## diffusion of the interstitial F along the coherent interface of C54 TiSi2(001) with O-terminated α-quartz SiO2(0001), matched at 1:1 surface cells, rotated by 0.1°, SiO2 strained by -2.9% and -3.4%, with a the shortest axis and c the longest
r²SCAN results
remark: this method missed its lab check; an idealized interface; some host atoms leave their sites in the lowest form
segregation energy from the same defect in bulk TiSi2 (negative if bound): -3.74 eV

## o-ZrO2 (Pca2₁, polar), (101) epitaxial film, -1% biaxial strain, polarization reversal of 32 formula units along the lowest path found without constraints
LDA results
remark: not checked against measurements; its saddle is one of uniform reversal
switching barrier: 42.5 meV per formula unit

## rhodium aluminide (space group No. 221), Ir_Rh defect
r²SCAN results
Bader charge of Ir: -2.81 e
magnetic moment of Ir: 0 μB
relaxation volume: 0.5 Å³
shortest Ir-Al distance: 2.58 Å
shortest Ir-Rh distance: 2.98 Å

## (10-10)-oriented AlN whose outermost Al atoms each carry one OH and whose outermost N atoms each carry one H, Cl atom (bonded to Si; one of 4 alike) of intact adsorbed SiCl4, 1.08 nm⁻² coverage
r2SCAN+rVV10 results
remark: the surface is metastable, as it has a lower form; at best metastable, as a reacted form is lower
bond length Cl-Si: 2.13 Å
height above the adsorbate-free surface's top heavy atom: 2.8 Å

## F segregated to the Σ17 (530)[001] symmetrical tilt grain boundary in body-centered cubic W, replacing W, 3.42 solute atoms per nm²
LAK + Landauer transport results
remark: the same calculation in r2SCAN missed its lab check on pure metals' clean boundaries; the solute changed the boundary's structure; may not be converged
specific resistance added to the clean boundary's: -0.020 fΩ m²
specific resistance: 1.75 fΩ m²
mean electron reflection probability: 56.2 %
Landauer conductance per area: 0.3213 ×10¹⁵ S/m²

## cleavage of the Si–Cl bond in the Si(SiH3)3–Cl cluster model of halogen-etched silicon by HF2⁻ in aqueous solution, 1 extra explicit H2O, 1 M etchant, associative mechanism
DLPNO-CCSD(T)/CBS//B3LYP-D4 plus ωB97M-V/SMD solvation results
remark: this method missed its lab check; the change with temperature is unreliable; with so few waters the barrier may be far off
log10 of the Eyring rate per bond in s⁻¹ (80 °C, 1 mol/L of etchant): 8.2

## TaN(100) slab (cubic polymorph), initially bare, with H surface coverage of 7.8 atoms per square nanometre, removal of one surface atom as TaH(g), 0.77 nm^2 surface supercell
RPBE//r2SCAN+rVV10 results
remark: not checked against measurements; a rebuilt layer, which a real surface needn't reach; an upper bound; r2SCAN+rVV10's magnetism here may be an artefact; the starting surface has a lower form
removal energy (at the easiest site found, with any ligands taken from the surface): 7.41 eV

## diamond (carbon), nearest-neighbor S_C–N_C pair, charge +2, spin 1/2, about C3v symmetry, nucleus: C with 4 C at 1.52 to 1.54 Å, 5.35 Å from the atom with the most spin, mean of 3 alike
HSE06 results
principal ¹³C hyperfine value (smallest in size): 6.52 MHz
principal ¹³C hyperfine value (middle in size): 6.65 MHz
principal ¹³C hyperfine value (largest in size): 9.53 MHz
core-polarization part of the isotropic ¹³C hyperfine coupling: -0.72 MHz